First-principles data

Calculations on Co16Ni2P9 [P1] (far pair) with optB88-vdW yield a D(E) averaged from about 0.4 eV below to about 0.4 eV above E_F of 0.912 states/eV per atom, a spin polarization ratio near the Fermi energy of -39.36 %, a total spin moment m_s of the cell of 7.029 μ_B and a max. atomic spin moment m_s of 0.948 μ_B.
Calculations on vanadium at the Ta position in TaReSi [P31m, #157] (1 in 9) with DFT-PBEsol yield a D(E) averaged from about 0.4 eV below to about 0.4 eV above E_F of 0.587 states/eV per atom.